With rev-vdW-DF2, we obtain for Nb substituting for Zr in ZrSnSe4 (Pmn21) (1 in 4) (remark: doubtful: it includes the strain energy of another functional's geometry) an energy of substitution of 1.44 eV.